## monoclinic AgRuF$_{5}$ (C2/c)
HSE06 results
calculated bandgap: 2.30 eV